Computed values

Within RPBE, a single Mg atom adsorbed on Ni(100) is found to have a distance to the nearest Ni atom (at the easiest hop's saddle) of 2.47 Å, a height above the clean surface's outermost atom (at the easiest hop's saddle) of 2.05 Å, a Bader charge (at the easiest hop's saddle) of 1.02 e and a magnitude of its Hirshfeld spin moment (at the easiest hop's saddle) of 0.02 μB.